DFT results

Q: What does r²SCAN give for KBe₂AlF₈ [C2/m, no. 12]?
A: The bulk modulus is 30 GPa.

Q: What does HSE06 give for Fe₃O₃(BO₃) [P6₃/m, no. 176]?
A: The magnetic moment is 0.00 μB/atom.

Q: What does PBE+U give for MnCr₂O₅ [P-1, no. 2]?
A: The magnetic moment is 1.12 μB/atom.

Q: What does r2SCAN+U give for Mn₄CrO₈ [Cm, no. 8]?
A: The largest atomic moment is 3.98 μB, the magnetisation is 0.00 T and the lead of parallel spins over the best other order is -5 meV per magnetic atom.

Q: What does r²SCAN give for Cu₃Al₂ [P-3m1, no. 164]?
A: The volume is 13.9 Å³/atom.

Q: What does r2SCAN+U give for LiMg₂Mn₂CrO₈ [Cm, no. 8]?
A: The computed band gap is 0.87 eV.

Task: estimate the r2SCAN+U+rVV10 result for K₂MnI₄ [P2₁/m, no. 11].
Answer: volume 41.0 Å³/atom

Task: estimate the r2SCAN+rVV10 result for Tl₇Sb₆S₁₃ [R-3, no. 148].
Answer: formation energy -0.38 eV/atom

Task: estimate the PBE result for Lu₂Pt₂Pb [P4/mbm, no. 127].
Answer: magnetic moment 0.00 μB/atom

Task: estimate the HSE06 result for K₂PtBr₆ [I4/m, no. 87].
Answer: computed least direct gap 2.37 eV

Q: What does r2SCAN+rVV10 give for Os₃Si₄As₃ [Im-3m, no. 229]?
A: The formation energy is -0.24 eV/atom.

Q: What does r²SCAN give for PtBeSi [F-43m, no. 216]?
A: The shear modulus is 7 GPa and the Young's modulus is 20 GPa.